HISS predicts that the •C≡Si3 defect near the interface of SiO2 on polar-face 4H-SiC in model 2 (in the 4H-SiC, 1.0 Å away from interface 2 with SiO2, C face (000-1)) (remark: one site in one model; shallow levels aren't counted) has a stable charge state at the VBM of 4H-SiC of 0.00 e and an equilibrium charge state at EF = EC in 4H-SiC of -1 e.